r2SCAN predicts that the (10-11) Ti₅Si surface (R32) (top layer Ti, then Ti and Ti) has a work function of 3.66 eV. r2SCAN predicts that the (10-11) Nb₂RhAl₃ surface (P6₃/mmc) (top layer half a layer of Rh, then 2 Al) has a work function of 4.32 eV. r2SCAN gives the (001) surface of V6O13 (C2/m) (ending in 2 O over O) a work function of 5.24 eV. r2SCAN predicts that the (0001) MgAu₂Ga surface (P6₃/mmc) (top layer half a layer of Mg, then Au) has a work function of 3.56 eV. r2SCAN predicts that the (111) CsCl-type AuZn surface (top layer half a layer of Zn, then Au) has a work function of 4.42 eV. r2SCAN gives the (0001) surface of BiInO2 (P63/mmc) (ending in O over In) a work function of 7.64 eV. r2SCAN predicts that the (101) surface plane of niobium arsenide (NbAs) (I4₁md) (top layer As, then Nb) has a work function of 4.90 eV. r2SCAN predicts that the (100) filled beta-Mn-type Mo₃Pd₂N surface (top layer Mo, then Pd) has a work function of 4.32 eV. r2SCAN predicts that the (212) Li₆Nb₂O₇ surface (P-1) (top layer Li, then LiNbO) has a work function of 2.12 eV. r2SCAN predicts that the (100) surface of Ni2ZnGe (Fm-3m) (ending in half a plane of ZnGe over 2 Ni) has a work function of 4.36 eV. r²SCAN+rVV10 predicts that the (101) surface plane of silver gallium telluride (AgGaTe₂) (P-4m2) (top layer Te, then Te and AgGa) has a work function of 5.87 eV. r2SCAN gives the (100) La₂PdPtZn₄ surface (Amm2) (top layer half a layer of Zn, then Zn and LaPd) a work function of 3.90 eV. r2SCAN gives the (001) Fe₂CuGe₂ surface (Pmma) (top layer 2 Cu, then Fe) a work function of 4.47 eV. r2SCAN gives the (100) MgV₆O₁₅ surface (Cm) (top layer O, then O and Mg) a work function of 6.14 eV. r2SCAN predicts that the (101) tetragonal Heusler Rh₂FeSb surface (top layer Rh, then Fe) has a work function of 4.44 eV. r2SCAN gives the (111) surface of B2 ZrPd (Pm-3m) (ending in half a plane of Zr over Pd) a work function of 3.21 eV. r2SCAN gives the (40-1) NiTi₂S₄ surface (C2/m) (top layer S, then Ti) a work function of 5.15 eV. r2SCAN gives the (0001) surface of DyCuPb (P63mc) (ending in half a plane of Dy over Pb) a work function of 2.77 eV. r2SCAN predicts that the (0001) Mg₂B surface (P-3m1) (top layer Mg, then 2 B) has a work function of 4.25 eV. r2SCAN predicts that the (100) surface of Ca3Ga4Ge2 (C2/m) (ending in Ca over Ge) has a work function of 2.78 eV. r2SCAN gives the (001) Pr₅GeSi₂ surface (I4/mcm) (top layer Ge, then 2 Pr) a work function of 4.15 eV. r2SCAN predicts that the (011) Sr₃Al₂Ge₂ surface (Immm) (top layer Sr, then Ge) has a work function of 2.41 eV. r2SCAN predicts that the (100) surface of UPtGa5 (P4/mmm) (ending in UPtGa2 over 3 Ga) has a work function of 3.87 eV. r2SCAN gives the (100) Hf₃Ni₄Sb₄ surface (I-42m) (top layer 2 Ni, then Hf₃Sb₄) a work function of 3.85 eV. r2SCAN gives the (110) surface of LiBa3Ru2O9 (Cmcm) (ending in Li0.5Ba (out of Li2Ba2) over O) a work function of 3.77 eV. r2SCAN predicts that the (100) surface of DyCu4Ag (F-43m) (ending in half a plane of Cu over Dy) has a work function of 3.66 eV. r2SCAN gives the (011) Zn₂NiO₄ surface (Imma) (top layer O (out of 3 O), then O, Zn₂Ni, O, 3 O and Zn) a work function of 6.70 eV. r2SCAN predicts that the (111) Ti₇SiN₈ surface (Fm-3m) (top layer N, then N (out of 3 N) and Ti₃Si) has a work function of 4.83 eV. r2SCAN predicts that the (10-11) surface of D019 Fe3Sn (P63/mmc) (ending in 2 Fe over Sn) has a work function of 4.04 eV. r2SCAN predicts that the (001) surface plane of dyscrasite (Ag₃Sb) (Pmm2) (top layer half a layer of Sb, then Ag) has a work function of 4.37 eV. r2SCAN gives the (101) Hf₂Ag surface (I4/mmm) (top layer Hf, then Hf) a work function of 3.63 eV. r2SCAN gives the (011) SrCa₂Zn₄ surface (Immm) (top layer Ca, then Zn) a work function of 3.04 eV.